DFT results

Task: estimate the r2SCAN+rVV10 result for monoclinic AgRhCl4 (space group #12).
Answer: mean Bader basin volume (Ag) 20.1 Å³, mean Bader basin volume (Rh) 13.3 Å³ and mean Bader basin volume (Cl) 24.2 Å³

Q: What does r²SCAN give for monoclinic Sc6SbAs2S3 (space group #12)?
A: The mean Bader basin volume (Sc) is 11.2 Å³, the mean Bader basin volume (Sb) is 33.8 Å³, the mean Bader basin volume (As) is 29.5 Å³ and the mean Bader basin volume (S) is 26.4 Å³.

Task: estimate the r²SCAN result for orthorhombic ZrPtSi2 (space group #63).
Answer: mean Bader basin volume (Zr) 14.5 Å³, mean Bader basin volume (Pt) 25.2 Å³ and mean Bader basin volume (Si) 13.0 Å³

Q: What does r2SCAN+rVV10 give for Rb4YI7 (space group C2/m)?
A: The mean Bader basin volume (Rb) is 30.9 Å³, the mean Bader basin volume (Y) is 15.7 Å³ and the mean Bader basin volume (I) is 57.5 Å³.

Task: estimate the r²SCAN result for BaNi10P6 (space group Cmce).
Answer: mean Bader basin volume (Ba) 23.3 Å³, mean Bader basin volume (Ni) 10.9 Å³ and mean Bader basin volume (P) 15.4 Å³

Task: estimate the r²SCAN result for triclinic Sr2YF8 (space group #2).
Answer: mean Bader basin volume (Sr) 15.5 Å³, mean Bader basin volume (Y) 12.1 Å³ and mean Bader basin volume (F) 13.5 Å³

Q: What does r2SCAN+rVV10 give for monoclinic CsRb3Np2S6 (space group #12)?
A: The mean Bader basin volume (Cs) is 35.3 Å³, the mean Bader basin volume (Rb) is 29.3 Å³, the mean Bader basin volume (Np) is 20.0 Å³ and the mean Bader basin volume (S) is 34.0 Å³.

Q: What does r²SCAN give for orthorhombic Tl5SbO5 (space group #36)?
A: The mean Bader basin volume (Tl) is 29.2 Å³, the mean Bader basin volume (Sb) is 9.3 Å³ and the mean Bader basin volume (O) is 13.7 Å³.

Task: estimate the r2SCAN+U+rVV10 result for monoclinic CrTiCl6 (space group #15).
Answer: mean Bader basin volume (Cr) 9.1 Å³, mean Bader basin volume (Ti) 9.4 Å³ and mean Bader basin volume (Cl) 28.0 Å³

Q: What does r²SCAN give for trigonal Ca2Cu4GeSi (space group #164)?
A: The mean Bader basin volume (Ca) is 14.6 Å³, the mean Bader basin volume (Cu) is 17.6 Å³, the mean Bader basin volume (Ge) is 22.9 Å³ and the mean Bader basin volume (Si) is 22.2 Å³.

Task: estimate the r2SCAN+rVV10 result for La4SeBr5 (space group C2/m).
Answer: mean Bader basin volume (La) 24.8 Å³, mean Bader basin volume (Se) 30.7 Å³ and mean Bader basin volume (Br) 38.2 Å³

Task: estimate the r²SCAN result for tetragonal Ti2NbGa (space group #123).
Answer: mean Bader basin volume (Ti) 12.1 Å³, mean Bader basin volume (Nb) 20.6 Å³ and mean Bader basin volume (Ga) 20.8 Å³

Task: estimate the r2SCAN+rVV10 result for tetragonal Tl2HgSnS4 (space group #121).
Answer: mean Bader basin volume (Tl) 26.9 Å³, mean Bader basin volume (Hg) 22.9 Å³, mean Bader basin volume (Sn) 17.4 Å³ and mean Bader basin volume (S) 27.4 Å³

Task: estimate the r²SCAN result for orthorhombic TaNiVS4 (space group #74).
Answer: mean Bader basin volume (Ni) 12.7 Å³, mean Bader basin volume (Ta) 12.4 Å³, mean Bader basin volume (V) 9.8 Å³ and mean Bader basin volume (S) 21.5 Å³

Q: What does r²SCAN give for tetragonal Sr2Zn4Ge3Bi (space group #115)?
A: The mean Bader basin volume (Sr) is 19.8 Å³, the mean Bader basin volume (Zn) is 17.7 Å³, the mean Bader basin volume (Ge) is 26.5 Å³ and the mean Bader basin volume (Bi) is 30.4 Å³.

Q: What does r²SCAN give for tetragonal Ti10AlSb5 (space group #97)?
A: The mean Bader basin volume (Ti) is 12.9 Å³, the mean Bader basin volume (Al) is 17.6 Å³ and the mean Bader basin volume (Sb) is 28.7 Å³.